formula & space group & case & theory & result \\
\hline
MgZnCu & Imma & +3.6% [100] uniaxial strain & DFT (r2SCAN) & density of electronic states g(E) within roughly 0.2 eV on either side of the Fermi level 0.228 states/eV per atom \\
chromium(III) nitride (CrN) & P-6m2 & - & TPSS & density of electronic states g(E) within roughly 0.2 eV on either side of the Fermi level 0.725 states/eV per atom; ⟨v_F⟩ 3.283 10⁵ m/s \\
Pd2Mg3 & P-3m1 & - & DFT (PBE) & density of electronic states g(E) within roughly 0.2 eV on either side of the Fermi level 0.377 states/eV per atom \\
MoReS4 & - & 2D form, biaxial strain ε_∥ = +0.8% & WC & density of electronic states g(E) within roughly 0.2 eV on either side of the Fermi level 0.577 states/eV per atom \\